{"compound": "organosilicate glass (SiCOH) with CH3/Si = 1/3 (Si30C10O55H30 model)", "system": "reaction Si-CH3 + HCl → Si-Cl + CH4 of one molecule with one Si-CH3 bond, one site picked for a low-lying product, d(Si–C) = 1.84 Å, attacked Si bound to 3 O + 1 C, leaving C to 3 H + 1 Si, ∠Si–C–X = 111°, 111°, 111°", "method": "r2SCAN+rVV10", "remark": "the glass is a bond-switching model", "zero-point correction to the energy of the molecule beside the bond before it reacts (relative to the free gas and the empty glass) [eV]": 0.05, "zero-point correction to the transition-state energy (relative to the free gas and the empty glass) [eV]": 0.04, "zero-point correction to the reaction energy (from the free gas and the empty glass, with the by-product removed to the gas) [eV]": 0.08}
{"compound": "amorphous hydrogenated silicon carbonitride (a-SiCN:H) containing 39 at.% hydrogen (Si36N22C28H54 model)", "system": "reaction Si-CH3 + H2O → Si-OH + CH4 of one molecule with one Si-CH3 bond, scissile bond of 1.87 Å chosen to give a low-energy transition structure, attacked Si center bearing 2 N and 2 C, departing C bearing 3 H and 1 Si, angled 109°, 110° and 114° from that bond", "method": "r2SCAN+rVV10", "remark": "the glass is a bond-switching model", "zero-point correction to the energy of the molecule beside the bond before it reacts (relative to the free gas and the empty glass) [eV]": 0.08, "zero-point correction to the transition-state energy (relative to the free gas and the empty glass) [eV]": -0.02, "zero-point correction to the reaction energy (from the free gas and the empty glass, with the by-product removed to the gas) [eV]": 0.02}
{"compound": "amorphous SiOCN (hydrogen content 11 at.%, cell composition Si40O40N18C10H14)", "system": "reaction Si-C + H2O → Si-OH + H-C of one molecule with one Si-C bond, at a single typical bond 1.86 Å long, where the attacked Si has 2 Si–O, 1 Si–N and 1 Si–C bonds and the leaving C has 2 C–H and 2 C–Si bonds, the reacting one at 109°, 110° and 112° to the others", "method": "r2SCAN+rVV10", "remark": "the glass is a bond-switching model", "zero-point correction to the energy of the molecule beside the bond before it reacts (relative to the free gas and the empty glass) [eV]": 0.09, "zero-point correction to the transition-state energy (relative to the free gas and the empty glass) [eV]": -0.03, "zero-point correction to the reaction energy (from the free gas and the empty glass) [eV]": 0.15}
{"compound": "amorphous SiO2 (OH/Si = 1/6, modeled as Si36O75H6)", "system": "reaction Si-OH + H2 → Si-H + H2O of one molecule with one Si-OH bond, at a representative 1.62 Å Si–O bond, with the attacked Si coordinated by 4 O, and the leaving O by 1 H and 1 Si at 124° to that bond", "method": "r2SCAN+rVV10", "remark": "the glass is a bond-switching model", "zero-point correction to the energy of the molecule beside the bond before it reacts (relative to the free gas and the empty glass) [eV]": 0.08, "zero-point correction to the transition-state energy (relative to the free gas and the empty glass) [eV]": 0.12, "zero-point correction to the reaction energy (from the free gas and the empty glass, with the by-product removed to the gas) [eV]": 0.16}
{"compound": "amorphous SiO2 of ordinary density, built by bond switching", "system": "reaction Si-O + H2O → Si-OH + H-O of one molecule with one Si-O bond, at one 1.6 Å bond picked as typical, with the attacked Si bonded to 4 O, and the leaving O to 2 Si at an angle of 156° to the bond", "method": "r2SCAN+rVV10", "remark": "the glass is a bond-switching model", "zero-point correction to the energy of the molecule beside the bond before it reacts (relative to the free gas and the empty glass) [eV]": 0.09, "zero-point correction to the transition-state energy (relative to the free gas and the empty glass) [eV]": 0.03, "zero-point correction to the reaction energy (from the free gas and the empty glass) [eV]": 0.10}
{"compound": "hydrogenated amorphous silicon nitride (SiN:H) with 20% H (modelled as Si44N62H26)", "system": "reaction Si-N + H2 → Si-H + H-N of one molecule with one Si-N bond, at one 1.71 Å bond picked as typical, with the attacked Si bonded to 4 N, and the leaving N to 3 Si at angles of 111° and 131° to the bond", "method": "r2SCAN+rVV10", "remark": "the glass is a bond-switching model", "zero-point correction to the energy of the molecule beside the bond before it reacts (relative to the free gas and the empty glass) [eV]": 0.14}
{"compound": "fluorosilicate glass (SiOF) with 7% F (modelled as Si36F8O68)", "system": "reaction Si-F + H2O → Si-OH + HF of one molecule with one Si-F bond, at one 1.58 Å bond picked for a low product, with the attacked Si bonded to 1 F and 3 O, and the leaving F to 1 Si", "method": "r2SCAN+rVV10", "remark": "the glass is a bond-switching model", "zero-point correction to the energy of the molecule beside the bond before it reacts (relative to the free gas and the empty glass) [eV]": 0.05, "zero-point correction to the transition-state energy (relative to the free gas and the empty glass) [eV]": 0.01, "zero-point correction to the reaction energy (from the free gas and the empty glass, with the by-product removed to the gas) [eV]": -0.02}
{"compound": "amorphous hydrogenated silicon carbonitride (a-SiCN:H) containing 21 at.% hydrogen (Si46N32C26H28 model)", "system": "reaction Si-C + HF → Si-F + H-C of one molecule with one Si-C bond, cleavage of one 2.03 Å bond chosen for a low-lying transition state, between an attacked Si bonded to 2 N and 2 C and a leaving C bonded to 4 Si at 112°, 121° and 131° to the cleaved bond", "method": "r2SCAN+rVV10", "remark": "the glass is a bond-switching model; this glass's gap and easiest reactions may be those of defects", "zero-point correction to the energy of the molecule beside the bond before it reacts (relative to the free gas and the empty glass) [eV]": 0.05, "zero-point correction to the transition-state energy (relative to the free gas and the empty glass) [eV]": -0.06, "zero-point correction to the reaction energy (from the free gas and the empty glass) [eV]": 0.14}